Computed values

crystal, space group, theory, calculated band gap [eV]
rhombohedral ordered Zr0.25Ti0.75Se2, R-3m, r2SCAN+D3(BJ), 0.0